DFT results

crystal & symmetry & system & method & HSE06 ionisation potential (IP) [eV] & E$_{vac}$ − E$_C$ (HSE06) [eV] \\
\hline
Ba3Sr4O7 & Immm & (107) surface & HSE06, as a correction to r2SCAN+rVV10 & 3.97 & 0.14 \\
Ca$_2$BiCrO$_6$ (010) & Cmc2$_1$ & atoms: as cut & HSE06, as a correction to r2SCAN+rVV10 & 7.68 & 5.23 \\